First-principles data

When NbSTe in P-6m2 is calculated with rVV10, the computed energy band gap is 0.00 eV.
When a two-dimensional structure of NbSe2 is calculated with GFN1-xTB (tight binding), the DOS near EF (about ±0.2 eV) is 1.244 states/eV per atom.